DFT results

The (104) face of FeCo4Ga3 [#123] was studied in r2SCAN meta-GGA, where its work function equals 4.70 eV.